Computed values

Ge4S6TeSe, sheet by r2SCAN+rVV10 (remark: doubtful: it includes the strain energy of another functional's geometry) -> formation enthalpy -0.19 eV atom⁻¹
ordered Mo0.875W0.125N in C2/m, monoclinic by PET-OMat-S (machine-learned potential) -> formation enthalpy -0.45 eV atom⁻¹
Sc4RuPd3 in P4/mmm, tetragonal by SevenNet-0 (machine-learned potential) -> formation enthalpy -0.87 eV atom⁻¹
Fe2PtPdNi2 in P4/mmm by SevenNet-l3i5 (machine-learned potential) -> formation enthalpy -0.08 eV atom⁻¹
HgZn2Se2Te in P3m1, trigonal by MACE-MPA-0 (machine-learned potential) -> formation enthalpy -0.47 eV atom⁻¹
W2Mo4RuIr in Pmmm, orthorhombic by DFT (r2SCAN) -> formation enthalpy 0.00 eV atom⁻¹
SiGeS4 in I41/a by HSE06+D3(BJ) (remark: doubtful: it includes the strain energy of another functional's geometry) -> formation enthalpy -0.64 eV atom⁻¹
Mg3Hf2 in R-3m, rhombohedral by r2SCAN+SOC (remark: doubtful: it includes the strain energy of another functional's geometry) -> formation enthalpy 0.03 eV atom⁻¹
Hf2TaS3Te3 in Cm, sheet, 1 layer by rMS-RPBEl (remark: doubtful: it includes the strain energy of another functional's geometry) -> formation enthalpy -0.99 eV atom⁻¹
Tl3InTe2 in Cm, monoclinic by DFT (PBEsol) -> formation enthalpy -0.20 eV atom⁻¹
Sr2Mg2SiSn in P2_1/m, monoclinic by r2SCAN-L (remark: doubtful: it includes the strain energy of another functional's geometry) -> formation enthalpy -0.52 eV atom⁻¹
calcium titanate-type magnesium aluminium oxide by PBEsol+D3(BJ) (remark: doubtful: it includes the strain energy of another functional's geometry) -> formation enthalpy -3.01 eV atom⁻¹ [expt.: MgAl2O4 (spinel, Fd-3m): formation enthalpy = -552.8 kcal/mol (298 K)]
Mg2AlGaS5 in C2/m by rev-vdW-DF2 -> formation enthalpy -1.28 eV atom⁻¹
ordered GaSe0.625S0.375 in P3m1, trigonal by r2SCAN+D3(BJ) -> formation enthalpy -0.72 eV atom⁻¹
TaIrGe in P-43m, cubic by MACE-MPA-0 (machine-learned potential) -> formation enthalpy -0.35 eV atom⁻¹
durangite (NaAlAsO4F) by optPBE-vdW (remark: doubtful: it includes the strain energy of another functional's geometry) -> formation enthalpy -2.38 eV atom⁻¹
Y3Pt2Ni in P2_1/m, monoclinic by MACE-MPA-0 (machine-learned potential) -> formation enthalpy -0.99 eV atom⁻¹
Fe3Pt4Ni2 in C2/m, monoclinic by DFT (PBEsol) -> formation enthalpy -0.17 eV atom⁻¹
CaH2F4 in Fddd, orthorhombic by hybrid DFT (HSE06) -> formation enthalpy -2.74 eV atom⁻¹
PbSn3SeS3 in Cm by rev-vdW-DF2 -> formation enthalpy -0.57 eV atom⁻¹
SrRuSi3 in I4mm, tetragonal by PET-OMAD-S (machine-learned potential) -> formation enthalpy -0.50 eV atom⁻¹
Sc5GeS4 in I4/m, tetragonal by r2SCAN+D3(BJ)-ATM -> formation enthalpy -2.01 eV atom⁻¹
BaPtBi3 in Pmn2_1, orthorhombic by r2SCAN+D3(BJ) -> formation enthalpy -0.55 eV atom⁻¹
AgPS in Pnma, orthorhombic by SevenNet-0 (machine-learned potential) -> formation enthalpy -0.12 eV atom⁻¹
PdIn2 in Fm-3m, cubic by MACE-MPA-0 (machine-learned potential) -> formation enthalpy -0.40 eV atom⁻¹
Li3Ta2NbCo3Al3 in Imm2, orthorhombic by hybrid DFT (HSE06) -> formation enthalpy -0.23 eV atom⁻¹
ZrSn2Se6 in P-31m, trigonal, sheet, 1 monolayer by SevenNet-l3i5 (machine-learned potential) (remark: doubtful: it includes the strain energy of another functional's geometry) -> formation enthalpy -0.67 eV atom⁻¹
Co5NiCu in R3m, rhombohedral by DFT (PBEsol) -> formation enthalpy 0.05 eV atom⁻¹
Sr3Zn3CdIn2Ga6 in C2 by DFT (r2SCAN) -> formation enthalpy -0.41 eV atom⁻¹
Mg2YPd4Al in R-3m, rhombohedral by hybrid DFT (HSE06) (remark: doubtful: it includes the strain energy of another functional's geometry) -> formation enthalpy -0.94 eV atom⁻¹
ZrGeO4 (zirconium orthogermanate) in I4_1/amd, tetragonal by DFT (r2SCAN) -> formation enthalpy -2.83 eV atom⁻¹
Mg2Au3Bi in P4/mmm, tetragonal by DFT (r2SCAN) -> formation enthalpy -0.36 eV atom⁻¹